First-principles data

rev-vdW-DF2 on r2SCAN+rVV10 geometries gives single Ga atom on freestanding 1H-MoSe2 monolayer with two adjacent Se column vacancies (four Se atoms missing) (remark: not checked against measurements; leaving the opening costs more) an activation energy for penetration of the sheet from the site where it lands of 0.15 eV. ωB97M-V//ωB97X-D3(BJ) gives gaseous CdF (name: cadmium monofluoride) a Cd 5s character of the excess-electron orbital in the relaxed anion of 77 %, a F 2p character of the excess-electron orbital in the relaxed anion of 13 %, a weight of the relaxed anion's excess-electron orbital outside the span of the occupied free-atom shells of 8 % and an RMS radius of the excess-electron orbital in the relaxed anion of 2.0 Å. r²SCAN gives titanium at the Σ19 (116)[1-10] symmetric tilt boundary of body-centered cubic Mo (replacing the least crowded molybdenum atom, one solute atom for every 0.61 nm²) (remark: this method missed its lab check) an E_seg relative to a substitutional site in bulk Mo (negative if bound) of -0.10 eV. r2SCAN+rVV10 predicts that a free-standing (010) film of 12 cation layers cut from polar orthorhombic (Pca21) ZrO2 (polar axis c, bare) (remark: the same calculation in HSE06 missed its lab check; the k-mesh can miss a band edge) has an IP (bulk VBM, average of both sides) of 7.54 eV. transition-state theory on rev-vdW-DF2//r2SCAN+rVV10 predicts that bis(cyclopentadienyl)ruthenium adsorbed on a full inhibitor layer of acetylacetone (enol) (bound by Hacac → C5H7O2* + ½ H2; 3.4 per nm²) on bare TiN(100) (1.78 nm² cell, gas at 10 Pa) (remark: not checked against measurements; with estimated vibrations) has a log10(θ) at adsorption-desorption equilibrium for the intact molecule, 250 °C, reactions ignored of -8.3. r²SCAN predicts that the point defect O_i in beta-Si3N4 (charge-neutral) has an on-site IFC of O (softest axis) of 5.8 eV/Å², an intermediate principal on-site spring constant k_mid of oxygen of 14.0 eV/Å² and an on-site force constant of O along the stiffest direction of 24.2 eV/Å². r2SCAN on r2SCAN+rVV10 geometries gives Nb-substituted 2H-WSe2 (P63/mmc, 3.12% of W replaced, N_Nb = 5.0×10²⁰ cm⁻³) (bulk layered structure, periodically repeated neutral impurities, r2SCAN+rVV10 lattice of the pure host, spin-orbit coupling not included) (remark: not checked against measurements) a band velocity at the Fermi surface normalized to the undoped band's (corrected for the dopant array's band folding) of 0.97, a spectral weight of the unfolded band at the Fermi surface of 81 %, a projection of the band onto Nb atoms at the Fermi surface of 6.3 % and a projection of the pristine host band onto the atom the dopant replaces, at the Fermi surface of 2.3 %. transition-state theory on ωB97M-V//r2SCAN+rVV10 predicts that the reaction CH3* + H* → CH4(g) (recombinative desorption) at two neighbouring top atoms (In-CH3 and Ga-H) on otherwise H-covered GaN(0001) (H on three top atoms in four, 1.05 nm² cell) (remark: r2SCAN+rVV10 missed its lab check on barriers) has a log10 of the rate constant in s⁻¹ at 700 °C of -2.1, a log10 of the rate constant in s⁻¹ at 900 °C of 0.5 and a log10 of the rate constant in s⁻¹ at 1100 °C of 2.3. LC-ωPBE-D3(BJ)/SMD//B3LYP-D4 predicts that the aqueous cleavage of the Si-C bond of Si(OH)3-C2H5 (a cluster model of a low-k film, as made or after a plasma) by water (3 further explicit waters, in pure water, dissociative path) (remark: this method missed its lab check) has a Gibbs free energy of the reactant complex relative to the separated reactants at 25 °C of 17.5 kJ mol⁻¹, a Gibbs energy of the first transition state relative to the separated reactants (Si-C breaks and 3 H transfers, 25 °C) of 205.3 kJ/mol, a G_INT − ΣG(isolated reactants) at 25 °C for the bond-broken intermediate with the vacated site unoccupied of 126.4 kJ mol⁻¹ and a ΔG(separated reactants → product complex) at 25 °C of -71.9 kJ mol⁻¹. r2SCAN+rVV10//rev-vdW-DF2 gives Al(EtCp)I adsorbed on Al/Ni-terminated NiAl(110) (remark: the same calculation in rev-vdW-DF2 missed its lab check; some starts fell apart, so it may be short-lived) an E_form using solid Al and CH4, HI and H2 gases as references of 4.94 eV. r2SCAN + a Boltzmann size-effect model gives tetragonal InCuPt2 (P4/mmm, tetragonal) (monocrystalline, zero surface specularity, mean over crystallographic orientations) (remark: not checked against measurements; its bulk resistivity comes from a calculation that missed its lab check) a resistivity at 295 K for a film thickness of 5 nm of 22.0 μΩ-cm, a resistivity at 295 K for a film thickness of 10 nm of 15.3 μΩ-cm, a resistivity at 295 K for a film thickness of 20 nm of 11.6 μΩ-cm and a resistivity at 295 K for a film thickness of 50 nm of 9.16 μΩ-cm. r²SCAN gives tetragonal WSi2 (I4/mmm, tetragonal) (C11b structure, (013)[100] shear, all other stress components relaxed) a d(W–Si) of the most stretched bond at shear strain γ = 17.5% of 2.921 Å, a d(W–Si) of the most stretched bond at shear strain γ = 19% of 2.974 Å, a d(W–Si) of the most stretched bond at shear strain γ = 21% of 3.051 Å and a d(W–Si) of the most stretched bond at shear strain γ = 24.5% of 3.251 Å. scalar-relativistic r2SCAN gives an isolated neutral C–Co atom pair (lowest state found, referenced to the free atoms) (remark: not checked against measurements) an energy relative to the separated atoms at R = 0.1 Å of 11470.0 eV, an energy relative to the separated atoms at R = 0.125 Å of 7984.9 eV, an energy relative to the separated atoms at R = 0.15 Å of 5807.1 eV, an energy relative to the separated atoms at R = 0.2 Å of 3312.5 eV, an energy relative to the separated atoms at R = 0.25 Å of 2034.2 eV and an energy relative to the separated atoms at R = 0.3 Å of 1331.1 eV. ωB97M-V/SMD//B3LYP-D4 gives the splitting of the Si–Si bond of the SiGe model cluster SiH2(OH)-Si(GeH3)3 in water with HF2⁻ as the etching species (3 added explicit waters, c(etchant) = 1 mol/L, along the associative path) (remark: this method missed its lab check) a reactant complex (RC) electronic energy relative to infinitely separated reactants of -38.8 kJ mol⁻¹, an electronic energy of the Si–F bond-forming first transition state with respect to the separated reactants of -15.6 kJ mol⁻¹, an electronic energy of intermediate 1 (adduct) referenced to the infinitely separated reactants of -39.6 kJ mol⁻¹, a TS2 electronic energy referenced to the free reactants (Si-Si bond-breaking step) of -31.0 kJ mol⁻¹, an electronic energy of the bond-cleaved second intermediate (new substituent at the center) measured from the reactants at infinite separation of -40.2 kJ mol⁻¹ and an electronic energy of the third transition state (hydrogen transfer) with respect to the separated reactants of -24.4 kJ mol⁻¹. HSE06-D3(BJ)//r2SCAN+rVV10 predicts that the reaction O-H* + MoO2Cl2 → O-MoO2Cl* + HCl at a full inhibitor layer of pyrrole (bound by pyrrole + OH* → C4H4N* + H2O; 2.7 per nm²), less one molecule per cell, on a-Al2O3 slab with 7.2 surface OH per nm² (lateral cell area: 1.11 nm²) (remark: not checked against measurements; one patch of a glass that a learned potential made; the slab has a lower form) has a ΔE_rxn (separated reactants → adsorbed products) of -0.80 eV and an overall reaction energy, separated reactants to separated products of -0.27 eV. r²SCAN predicts that interstitial O near the interface of amorphous HfO2 on amorphous InGaZn4O7 (0.5 Å into the amorphous InGaZn4O7 from interface 1, bonded to 1 Ga + 1 Hf + 1 O at charge 0, bonded to 1 Ga + 1 Hf + 2 Zn at charge -2, Fermi level at the VBM of amorphous InGaZn4O7, against O2 molecules) (remark: one site in one model; not checked against measurements) has a defect formation energy E_f for q = 0 of 0.33 eV, a defect formation energy E_f for q = -1 of 1.33 eV and a defect formation energy E_f for q = -2 of 2.29 eV. scalar-relativistic MP2 predicts that an isolated neutral H–Si atom pair (collision treated classically, repulsive wall only, lowest state found, as a function of relative translational energy) (remark: not checked against measurements) has a transport cross section at 100 eV of 0.698 Å², a transport cross section at 300 eV of 0.246 Å² and a transport cross section at 1000 eV of 0.0682 Å². RPBE on r2SCAN+rVV10 geometries predicts that a metal-ferroelectric-metal stack of (111)-oriented Pca2_1 Hf0.5Zr0.5O2 and Ir(111) electrodes at zero bias (6 cation layers thick, ordered alloy, fcc Ir strained to match the film, abrupt interfaces, single domain, polarization relative to cubic fluorite) (remark: the same calculation in r2SCAN+rVV10 missed its lab check; includes any change in the interface's bonding) has a ΔφBn on switching P from pointing toward the electrode to pointing away from it of -0.14 eV. DD-PBE0 predicts that interstitial O2 in a-InGaZnO with In:Ga:Zn = 3:1:1 (adjacent to a void, where the charge 0 state is a triplet O2 molecule with no metal bound to either O) (remark: a learned potential made the glass; not checked against measurements, and a related check on crystals missed; one site in one model) has a correlation energy U including structural relaxation of 0.54 eV. r2SCAN+rVV10 gives the reaction O-H* + AlCl3 → O-AlCl2* + HCl (first ligand exchange) on hydroxylated monoclinic HfO2(-111), with 2.3 terminal OH and 2.3 bridging OH per nm² (periodic cell with a 1.31 nm² cross section) (remark: not checked against measurements; other bonds change too) a ΔE_ads of the pre-reaction complex (negative when bound) of -3.48 eV and an overall reaction energy ΔE (isolated reactants → isolated products) of -2.08 eV. harmonic transition-state theory on RPBE//rev-vdW-DF2 gives the reaction COOH* → CO* + OH* on Mo/Si-terminated tetragonal MoSi2(110) a log10 kf(200 °C) in s⁻¹ of 8.5, a log10 kf(300 °C) in s⁻¹ of 9.4, a log10 kf(400 °C) in s⁻¹ of 10.1 and a log₁₀(k_−1/s⁻¹), reverse step, per site with θ = 1 for each reacting adsorbate, T = 300 °C of -3.0. r²SCAN predicts that an O atom (bonded to 3 In and 1 Zn; 2.45 Å from the defect) at an O vacancy (charge 0; the missing O was bonded to 2 In and 2 Zn; nearest metals In at 2.0 Å, In at 2.2 Å, Zn at 2.6 Å, Zn at 3.1 Å and In at 3.7 Å) in non-crystalline In–Ga–Zn oxide with [In]:[Ga]:[Zn] = 2:1:2 (remark: not checked against measurements; a learned potential made the glass; it may ionize in a larger cell; with the core hole its sign may differ) has an O 1s XPS binding energy shift (initial-state approximation) referenced to the mean of all O sites in the defect-free film of 0.24 eV and an initial-state contribution to the O 1s binding energy shift, referenced to the same atom with no defect present of 0.15 eV. r2SCAN+rVV10 gives the reaction CH3O3S* + H* → MeSO3H at a full inhibitor layer of methanesulfonic acid (bound by MeSO3H + OH* → CH3SO3* + H2O; 3.4 per nm²) on a-SiO2 slab with 4.1 surface OH per nm² (lateral cell area: 1.45 nm²) (remark: one patch of a glass that a learned potential made; the slab has a lower form) a H–O separation at the saddle point for the bond that forms of 1.12 Å, an O–Si separation at the saddle point for the bond that forms of 1.94 Å, an O–H separation at the saddle point for the bond that breaks of 1.32 Å, an O–Si separation at the saddle point for the bond that breaks of 1.74 Å, a lower bound on the imaginary frequency along the reaction coordinate at the transition state of 228 1/cm and a ΔE_ZPE‡ of -0.09 eV. HSE06 on r2SCAN+rVV10 geometries gives cation–anion codoped Pca2₁ HfO2 (Nb on 3.12% of cation sites, N on 1.56% of anion sites) (no applied stress, one SQS realization with cell contents Hf31NbO63N) (remark: not checked against measurements) a calculated electronic band gap (counting any defect levels) of 4.63 eV. rev-vdW-DF2 gives loss of one H atom from adsorbed N(CH3)2 to the surface, forming CH3NCH2* and H*, on Si-terminated NbSi2(10-12) (remark: this method missed its lab check) an activation barrier relative to the adsorbed reactant of 1.36 eV. r²SCAN gives an O atom (bonded to 3 Ga; 3.12 Å from the defect) at an O vacancy holding one H (charge -1; as H on metal; the missing O was bonded to 3 Ga; nearest metals Ga at 1.4 Å, Zn at 2.0 Å, Ga at 2.3 Å, Zn at 3.0 Å and Ga at 3.2 Å) in non-crystalline In–Ga–Zn oxide with [In]:[Ga]:[Zn] = 1:2:1 (remark: such values missed their lab check; a learned potential made the glass; metals trap two of the electrons, and in HSE06 such forms are almost never as stable as charge +1) a ¹⁷O quadrupolar coupling constant C_Q of 5.35 MHz and an asymmetry ηQ of the quadrupole coupling tensor of 0.39. HSE06 gives a Si•(O₂Si) dangling bond near the Si(001)/SiO2 boundary in interface model 2 (0.9 Å into the amorphous SiO2 from interface 1, EF at the VBM of Si, vs. H2 molecules) (remark: one site in one model; the defect moves or rebonds away from this site; not checked against measurements) an E^f (q = +1), H-passivated site as reference of -0.29 eV. HSE06 on r2SCAN+rVV10 geometries predicts that anatase TiO2 with 1 Sc for Ti and 1 Ta for Ti in 8 formula units (lowest arrangement found, stress-free) (remark: the same calculation in r2SCAN+rVV10 missed its lab check; these methods wrongly put other TiO2 phases below rutile) has a total energy with respect to the rutile phase of -88.9 meV per formula unit. RPBE//rev-vdW-DF2 predicts that the reaction CH2NH2* → CHNH2* + H* on Si-terminated C54-TiSi2(111) has an activation barrier relative to the adsorbed reactant of 1.21 eV. rev-vdW-DF2 gives the elementary step Mo(NH2)F3* → Mo(NH)F3* + H* on β-Mo2N(001) (Mo/N termination) (remark: this method puts whole depositions too far uphill) a surface reaction energy ΔE, each adsorbate in its own cell of -0.17 eV. r2SCAN+rVV10//rev-vdW-DF2 predicts that the reaction Mo(cyclo[CCHCHCHCH])(Cp)* → Mo(Cp)* + cyclo[CCHCHCHCH]* on Si-terminated Mo3Si(110) (remark: this method puts whole depositions too far uphill) has a surface reaction energy ΔE, each adsorbate in its own cell of -0.18 eV. RPBE gives migration of the boron interstitial in cubic Co (Fm-3m, cubic) (FM, at the highest saddle point for 3D diffusion, B coordinated by 6 Co) (remark: rough, from a coarse k-mesh) a relaxation volume of 8.7 Å^3.